Simulation summary

monoclinic HfO₂, Sn–Lu defect pair (SnHf–LuHf), charge -1, atom: Lu with 7 O at 2.15 to 2.35 Å, part of the defect by HSE06 ΔSCF on r2SCAN geometries (remark: such values missed their lab check, which had only other elements) -> Lu 4d core-level binding energy shift relative to substitutional Lu on the Hf site in charge state -1 0.08 eV